First-principles data

Fe$_3$Ir (P4/mmm), (001) plane strained biaxially by +2.4%
functional: PET-OMat-S (machine-learned potential)
cell volume per atom: 13 A^3/atom

WSi2 (Pnma), +1.6% biaxial strain in the (001) plane
functional: PET-OMat-S (machine-learned potential)
E$_{strain}$: 8.817 meV atom⁻¹
average in-plane stress (tensile positive): 5.946 GPa

CdSbO$_2$Cl (C2/m)
functional: HSE06
remark: doubtful: the cell is unstable against strain in DFT
bulk modulus B$_0$: 21 GPa

Sr$_2$BiI (R$\bar{3}$m)
functional: TASK
electron effective mass m*: 0.41 m0

In$_4$GaPAs$_4$ (Imm2)
functional: r2SCAN
remark: doubtful: the gap is so narrow that the bands may be inverted
hole effective mass (harmonic mean over directions): 0.057 m0

Ag$_3$PSe$_4$ (Pmn2$_1$), (001) plane strained biaxially by +1.5%
functional: PBEsol
E$_{strain}$: 2.733 meV atom⁻¹
average in-plane stress (tensile positive): 1.268 GPa

C$_8$O$_4$Te$_2$ (Pnnm), (001) plane strained biaxially by +3%
functional: rVV10
computed energy gap: 0.7 eV

C$_{10}$H$_8$N$_2$S$_2$ (P2$_1$/c), at 4.5 gigapascals
functional: HSE06+D3
electron effective mass m*: 0.98 m0